DFT results

When TaMo2C2 (C2/m) is calculated with GGA-PBEsol, the Debye temperature from elastic constants is 503.2 K. We ran GGA-PBEsol on Bi1 Cu3 S4 (Pmn21) and found that its Debye temperature from elastic constants is 213.0 K. We ran GGA-PBEsol on Mo1 O8 V1 W2 (Cmm2) and found that its Debye temperature from elastic constants is 598.0 K. When Sr2AlGeP (P21/m) is calculated with r²SCAN, the Debye temperature from elastic constants is 275.0 K. When Ag3 Co3 Ni2 (Cmmm) is calculated with GGA-PBEsol, the Debye temperature from elastic constants is 365.3 K. When ordered In0.6Al0.4As0.6Sb0.4 (Imm2) is calculated with GGA-PBEsol, the Debye temperature from elastic constants is 252.5 K. We ran HSE on O1 Zr2 (Pnnm) and found that its Debye temperature from elastic constants is 523.1 K. We ran GGA-PBEsol on Au2 Mg8 Pd1 (Immm) and found that its Debye temperature from elastic constants is 264.8 K. We ran GGA-PBEsol on Ag1 Cu1 Hg1 S4 Si1 (I-4) and found that its Debye temperature from elastic constants is 254.4 K. When Br1 Cl4 Cs2 Ge1 I1 (I4mm) is calculated with r²SCAN, the Debye temperature from elastic constants is 133.5 K. We ran PET-OMAD-S (machine-learned potential) on PbZnCd2SSe3 (Pm) and found that its Debye temperature from elastic constants is 124.0 K. When AgCd2GaSe4 (I-42m) is calculated with GGA-PBEsol, the Debye temperature from elastic constants is 194.8 K. We ran GGA-PBEsol on Ge3 Pd2 Sc2 (Cmcm) and found that its Debye temperature from elastic constants is 361.1 K. When CsRbPdSe2 (C2/m) is calculated with HSE, the Debye temperature from elastic constants is 162.4 K. We ran r²SCAN on Ag1 La10 Pb6 Zn1 (P-31m) and found that its Debye temperature from elastic constants is 173.2 K. We ran GGA-PBEsol on Ca1 Ir1 La2 (R-3m) and found that its Debye temperature from elastic constants is 137.5 K. When Cu1 Sn4 (Ccce) is calculated with MACE-MPA-0 (machine-learned potential), the Debye temperature from elastic constants is 132.5 K. We ran GGA-PBEsol on Cu2 Y3 (Cmmm) and found that its Debye temperature from elastic constants is 227.7 K. When Co1 Cu4 S7 Sn2 (C2) is calculated with PET-OMat-S+D3(BJ) (machine-learned potential) (remark: not the ground state), the Debye temperature from elastic constants is 289.3 K. We ran GGA-PBEsol on Mg1 Sr1 Zn2 (R-3m) and found that its Debye temperature from elastic constants is 233.8 K. When ordered Ba0.5Sr0.5Ca2PSb (I4mm) is calculated with HSE, the Debye temperature from elastic constants is 195.1 K. We ran HSE on CsRb3Pd2H4 (Amm2) and found that its Debye temperature from elastic constants is 149.9 K. We ran GGA-PBEsol on Pd1 Pt1 Te4 (C2/m) and found that its Debye temperature from elastic constants is 222.3 K. When ordered In0.5Al0.5P0.5As0.5 (P2221) is calculated with r²SCAN, the Debye temperature from elastic constants is 346.6 K. We ran GGA-PBEsol on Li2 Na2 Pb1 Sb2 (R-3m) and found that its Debye temperature from elastic constants is 227.8 K. When La3 N1 Se1 Te1 (P21/m) is calculated with GGA-PBEsol, the Debye temperature from elastic constants is 228.4 K. When ordered In0.2Ga0.6Al0.2P (Imm2) is calculated with PET-MAD-S 1.6 (machine-learned potential), the Debye temperature from elastic constants is 402.6 K. When C4 Nb2 Ti3 (C2/m) is calculated with GGA-PBEsol, the Debye temperature from elastic constants is 721.2 K. We ran GGA-PBEsol on Cd1 K2 P2 Rb2 (R-3m) and found that its Debye temperature from elastic constants is 170.7 K. When MoW5Al8 (Cmmm) is calculated with PET-MAD-S 1.6 (machine-learned potential), the Debye temperature from elastic constants is 387.7 K. When Au1 Cu3 V2 (Pm) is calculated with PET-OMat-S (machine-learned potential), the Debye temperature from elastic constants is 283.4 K. We ran HSE on ordered Cd0.6Zn0.4Te0.8Se0.2 (Cm) and found that its Debye temperature from elastic constants is 190.4 K.